- free-standing (111) slab of polar orthorhombic (Pca21) HfO<sub>2</sub> with 8 cation layers, polar axis c, in-plane lattice relaxed, with areas as cut, bare: r2SCAN on r2SCAN+rVV10 geometries (remark: not checked against measurements) total energy of the corresponding bulk phase relative to the bulk m-phase (P21/c) 61.7 meV per cation, vacuum level step across the film (positive-polarization side minus negative-polarization side) -3.83 eV